According to transition-state theory on ωB97M-V//r2SCAN+rVV10, the reaction [C4H7O2]* + Ru(tmm)(CO)3 → [C4H7O2]Ru(tmm)(CO)2* + CO (Ru(tmm)(CO)3 = tricarbonyl(trimethylenemethane)ruthenium) at a full inhibitor layer of butanoic acid (bound by nPrCOOH + NH2* → C4H7O2* + NH3; 4.3 per nm²), less one molecule per cell, on amorphous Si3N4 film surface with NH2 and NH site densities of 4.3 and 4.3 nm⁻², respectively (1.16 nm² supercell, gas pressure 10 Pa) (remark: not checked against measurements; an unconfirmed saddle; its edge-sharing tetrahedra may be unusually reactive; one patch of a glass that a learned potential made; the slab has a lower form; with estimated vibrations) has a log10 of the site-normalized net reaction rate in s⁻¹ at 150 °C, with competing channels neglected of -16.9, a log10 of the site-normalized net reaction rate in s⁻¹ at 250 °C, with competing channels neglected of -13.7 and a log10 of the site-normalized net reaction rate in s⁻¹ at 350 °C, with competing channels neglected of -11.6.

According to HSE06 (partly with r2SCAN force constants) + T-matrix and Boltzmann transport, Cr on In's site in ZnInGaO4 (R3m) (ordered model, neutral, 3 unpaired electrons, 1e20 defects/cm³) (remark: the same calculation in r2SCAN missed its lab check; leaves out scattering by the defect's spin or reorientation; the real, disordered material conducts heat much less well) has an average defect scattering rate of 0.5 THz phonons from the force-constant difference alone of 0.0019 ns⁻¹, an average defect scattering rate of 1 THz phonons from the force-constant difference alone of 0.029 ns⁻¹, an average defect scattering rate of 1.5 THz phonons from the force-constant difference alone of 0.15 ns⁻¹, an average defect scattering rate of 2 THz phonons from the force-constant difference alone of 0.48 ns⁻¹, an average defect scattering rate of 3 THz phonons from the force-constant difference alone of 22 ns⁻¹ and an average defect scattering rate of 4 THz phonons from the force-constant difference alone of 18 ns⁻¹.